{"formula": "W", "sg": "Im-3m", "case": "La substituting for W, 3.12% La", "xc": "DFT (PBEsol)", "average DOS within approximately ±0.4 eV of the Fermi level [states/eV per atom]": 0.484}